First-principles data

Compound	System	Functional	Remark	log10(equilibrium coverage) of the molecularly adsorbed species at 250 °C, as a fraction of sites and with reactions neglected
AlN(0001) with three NH<sub>2</sub> and one NH<sub>3</sub> per four surface Al atoms	MoOF4 adsorbed, 1.00 nm² cell, gas at 10 Pa	transition-state theory on rev-vdW-DF2//r2SCAN+rVV10	not checked against measurements; includes a surface proton's move; the polar slab has an unscreened field	-6.6